DFT results

* the reaction HCOOH* → HCOO* + H* on Ru(0001) precovered with 0.6 cymene per nm², 1.59 nm² cell, cymene: p-cymene: RPBE//rev-vdW-DF2 (remark: any barrier to entering the layer is left out) transition-state energy relative to the gas-phase reactant 0.25 eV
* elementary step HCOOH* → HCO* + OH* on the Ir(111) surface precovered by acetylacetonate (1.9 per nm²), 1.61 nm² cell, acac: acetylacetonate: r2SCAN+rVV10//rev-vdW-DF2 (remark: the same calculation in rev-vdW-DF2 missed its lab check on clean surfaces' barriers; any barrier to entering the layer is left out) transition-state energy relative to the gas-phase reactant -0.73 eV
* MoO₂Br₂* → MoOBr₂* + O* on Mo(321) already carrying 7.2 × 10¹⁴ CO/cm², 1.11 nm² cell: rev-vdW-DF2 (remark: this method missed its lab check on clean surfaces' barriers; the layer rearranges into a higher form than its reference, and a lower one may exist) transition-state energy relative to the gas-phase reactant -3.96 eV, transition-state destabilisation relative to the clean surface, both energies referenced to the gas (positive = less stable) 2.29 eV
* reaction Al(CH3)3* → Al(CH3)2* + CH3* on Rh(111) precovered with 1.3 hfac per nm², 1.57 nm² cell, hfac: hexafluoroacetylacetonate: optB88-vdW//rev-vdW-DF2 (remark: the same calculation in rev-vdW-DF2 missed its lab check on clean surfaces' barriers) transition-state energy relative to the gas-phase reactant -2.30 eV